DFT results

Crystal & Symmetry & Functional & Average volume per atom [Å3/atom] \\
\hline
RbPdH2 & P4/mmm & r²SCAN+rVV10 & 15.1 \\